{"compound": "the reaction MoCp(CO)(NO)* → MoCp(NO)* + CO* on Mo(111)", "method": "harmonic transition-state theory on optB88-vdW//rev-vdW-DF2", "remark": "the same calculation in rev-vdW-DF2 missed its lab check on barriers; a reactant or product has no intact minimum; further bonds break past the saddle", "log₁₀ of the forward rate constant k_f (s⁻¹) at 200 °C": 10.8, "log₁₀ of the forward rate constant k_f (s⁻¹) at 300 °C": 11.1, "log₁₀ of the forward rate constant k_f (s⁻¹) at 400 °C": 11.3}
{"compound": "decomposition of surface-bound SiCl3 to surface-bound SiCl2 and chlorine adatom on Ru(0001)", "method": "harmonic transition-state theory on r2SCAN+rVV10//rev-vdW-DF2", "remark": "the same calculation in rev-vdW-DF2 missed its lab check on barriers", "log₁₀ of the forward rate constant k_f (s⁻¹) at 200 °C": 11.2, "log₁₀ of the forward rate constant k_f (s⁻¹) at 300 °C": 11.5, "log₁₀ of the forward rate constant k_f (s⁻¹) at 400 °C": 11.7, "log₁₀(k_−1/s⁻¹), reverse step, per site with θ = 1 for each reacting adsorbate, T = 300 °C": 3.4}
{"compound": "Zn(C2H5)(ads) → Zn(ads) + C2H5(ads) on Rh(111)", "method": "harmonic transition-state theory on optB88-vdW//rev-vdW-DF2", "remark": "the same calculation in rev-vdW-DF2 missed its lab check on barriers", "log₁₀ of the forward rate constant k_f (s⁻¹) at 200 °C": 7.1, "log₁₀ of the forward rate constant k_f (s⁻¹) at 300 °C": 8.0, "log₁₀ of the forward rate constant k_f (s⁻¹) at 400 °C": 8.6, "log₁₀(k_−1/s⁻¹), reverse step, per site with θ = 1 for each reacting adsorbate, T = 300 °C": 7.2}